DFT results

When ordered SrBr0.25Cl1.75 (space group P-43m) is calculated with GGA-PBEsol, the lattice thermal conductivity (κxx + κyy + κzz)/3 at 300 K is 1.635 W/mK and the directionally averaged lattice thermal conductivity at 300 K without isotope scattering is 1.641 W/mK.
We ran GGA-PBEsol on rock-salt barium monotelluride (space group Fm-3m) (at 0.5 GPa) and found that its lattice thermal conductivity (κxx + κyy + κzz)/3 at 300 K is 8.899 W/mK and its directionally averaged lattice thermal conductivity at 300 K without isotope scattering is 9.150 W/mK.
When B3As2Sb (space group P3m1) (-1.5% biaxial strain in the (10-10) plane) is calculated with PET-OMat-S (machine-learned potential), the lattice thermal conductivity (κxx + κyy + κzz)/3 at 300 K is 298.8 W/mK, the basal-plane (⊥ c) lattice thermal conductivity at T = 300 K is 355.3 W/mK, the κL along the c axis at 300 K is 185.9 W/mK and the directionally averaged lattice thermal conductivity at 300 K without isotope scattering is 347.9 W/mK.
We ran r²SCAN on 2H-silver gallate and found that its lattice thermal conductivity (κxx + κyy + κzz)/3 at 300 K is 23.22 W/mK, its basal-plane (⊥ c) lattice thermal conductivity at T = 300 K is 21.20 W/mK, its κL along the c axis at 300 K is 27.26 W/mK and its directionally averaged lattice thermal conductivity at 300 K without isotope scattering is 23.55 W/mK.